crystal  space group  method  calculated VBM–CBM gap [eV]
C3H8NO5P  P21/c  HSE  7.12
CaLaPtZn  Amm2  r²SCAN  0.00